First-principles data

LuGa2Ge2 in I4/mmm, tetragonal, at the lattice parameters of LaGa2Ge2
functional: r2SCAN meta-GGA
nearest-neighbor distance averaged over all atoms: 2.707 Å
mean Lu-site bond distance (CN = 18): 3.458 Å

Ta2Nb7 in C2/m, monoclinic, +2% (100) biaxial strain, out-of-plane dimension fixed
functional: r2SCAN meta-GGA
nearest-neighbor distance averaged over all atoms: 2.852 Å
shortest Nb–X distance (X in the first shell): 2.829 Å
d_max from Nb to its first coordination shell: 3.389 Å

NaLiSnF6 in P312, trigonal, at the lattice parameters of NaLiTiF6
functional: r2SCAN meta-GGA
nearest-neighbor distance averaged over all atoms: 1.997 Å
mean Sn-site bond distance (CN = 6): 1.970 Å

K2CdF6 in Fm-3m, cubic, at the lattice parameters of Rb2CdF6
functional: r2SCAN meta-GGA
nearest-neighbor distance averaged over all atoms: 2.266 Å
mean K-site bond distance (CN = 12): 3.035 Å

HfNi in Cmcm, orthorhombic, at the lattice parameters of HfPd
functional: r2SCAN meta-GGA
nearest-neighbor distance averaged over all atoms: 2.735 Å
mean Ni-site bond distance (CN = 9): 2.782 Å

BeAg2SnTe4 in I-42m, tetragonal, shear strain of +0.75% between the [100] and [001] directions
functional: r2SCAN meta-GGA
nearest-neighbor distance averaged over all atoms: 2.597 Å
shortest Ag–X distance (X in the first shell): 2.769 Å
d_max from Ag to its first coordination shell: 2.771 Å

Cu, +2% strain along the [110] axis, no transverse cell relaxation
functional: r2SCAN meta-GGA
nearest-neighbor distance averaged over all atoms: 2.530 Å
shortest Cu–X distance (X in the first shell): 2.530 Å
d_max from Cu to its first coordination shell: 2.580 Å

Nb4N2SnS in P-6m2, hexagonal, at the lattice parameters of Nb4B2SnS
functional: r2SCAN meta-GGA
nearest-neighbor distance averaged over all atoms: 2.361 Å
mean N-site bond distance (CN = 6): 2.192 Å

Pt2Al3 in I4/mmm, on the lattice of Ru2Al3
functional: r2SCAN meta-GGA
nearest-neighbor distance averaged over all atoms: 2.544 Å
mean Pt-site bond distance (CN = 14): 2.780 Å

Ti3TaNb2W3Al3 in Imm2, +2% biaxial strain in the (001) plane, other dimensions held
functional: r2SCAN meta-GGA
nearest-neighbor distance averaged over all atoms: 2.805 Å
shortest Ta–X distance (X in the first shell): 2.804 Å
d_max from Ta to its first coordination shell: 2.810 Å

Zr2VAlN2 in Imm2, orthorhombic, at the lattice parameters of Ti2VAlN2
functional: r2SCAN meta-GGA
nearest-neighbor distance averaged over all atoms: 2.001 Å
mean Zr-site bond distance (CN = 3): 2.079 Å

InAl2P3 in P3m1, trigonal, +1% (0001) biaxial strain, out-of-plane dimension fixed
functional: r2SCAN meta-GGA
nearest-neighbor distance averaged over all atoms: 2.402 Å
shortest Al–X distance (X in the first shell): 2.359 Å
d_max from Al to its first coordination shell: 2.429 Å

Ta2Si3C5 in P3m1, -2.25% uniaxial strain along [0001], other dimensions held
functional: r2SCAN meta-GGA
nearest-neighbor distance averaged over all atoms: 1.919 Å
shortest Si–X distance (X in the first shell): 1.868 Å
d_max from Si to its first coordination shell: 1.939 Å

Sc2CH2 in P-3m1, trigonal, +1% (0001) biaxial strain, out-of-plane dimension fixed
functional: r2SCAN meta-GGA
nearest-neighbor distance averaged over all atoms: 2.166 Å
shortest Sc–X distance (X in the first shell): 2.129 Å
d_max from Sc to its first coordination shell: 2.317 Å

Zr3Sb in Pm-3m, on the lattice of Ti3Sb
functional: r2SCAN meta-GGA
nearest-neighbor distance averaged over all atoms: 2.928 Å
mean Zr-site bond distance (CN = 12): 2.928 Å

InAlO3 in R3c, rhombohedral, at the lattice parameters of BiAlO3
functional: r2SCAN meta-GGA
nearest-neighbor distance averaged over all atoms: 1.988 Å
mean In-site bond distance (CN = 6): 2.241 Å